First-principles data

| crystal | symmetry | case | expt. | functional | remark | result |
|---|---|---|---|---|---|---|
| MgZn2Se3 | Pmm2 | - | - | PBEsol | - | CBM effective mass 0.12 m₀ |
| Al4In2N3Sb3 | P3m1, #156 | - | - | r²SCAN+SOC | doubtful: it includes the strain energy of another functional's geometry | formation enthalpy -0.3 eV per atom |
| ordered Sn0.5Ge0.5Se | Pmc2_1, #26 | - | - | rVV10 | - | V/N 27 Å³/atom |
| GaAlN2 | P-4m2 | - | - | HSE06 | - | calculated Eg (direct) 4.024 eV |
| AgFeGa2 | Amm2, #38 | - | - | MACE-MPA-0 (machine-learned potential) | - | formation enthalpy 0.1 eV per atom |
| Ge2S5Sc2 | P-3m1, #164 | - | - | LDA | - | V/N 19 Å³/atom |
| Ag4GaLa2Pb | R-3m, #166 | under +5.4% shear between [1-100] and [0001] | - | AM05 | - | calculated bandgap energy 0.0 eV |
| AlB2-type hafnium diboride | P6/mmm, #191 | biaxially strained by +2.4% in the (0001) plane | unstrained HfB2 (P6/mmm): density 11.2 g/cm³ (ceramic, bulk density); unstrained HfB2 (ZrB2 type, hexagonal, P6/mmm): a = 3.141, c = 3.47 Å (X-ray diffraction) | PBEsol | - | a 3.201 Å; cell parameter along the c axis 3.404 Å; D_calc 11.00 g/cc; ⟨dNN⟩ 2.069 Å; min. B–1NN distance 1.848 Å; maximum first-shell B–neighbour separation r_max 1.848 Å |
| TiSiO4 | Cmmm | +4.5% uniaxial strain along [001] | - | PBEsol | - | lowest optical phonon frequency at Γ (imaginary shown as negative) 79.98 cm^-1 |
| As2Ga2InSb | I-4m2, #119 | - | - | PET-OMat-S (machine-learned potential) | - | Hill shear modulus 28.84 GPa; E_Hill 72.44 GPa; c11 92.93 GPa; c12 19.21 GPa; c13 36.19 GPa; c33 75.78 GPa |
| CaF4Pb | P4/nmm, #129 | - | - | LDA | - | calculated Eg (direct) 4.090 eV |
| AlP3Sc2 | P-6m2, #187 | under 10 GPa pressure | - | r²SCAN+rVV10 | - | mean density of states in a window of roughly ±0.2 eV centred on EF 0.161 states/eV per atom |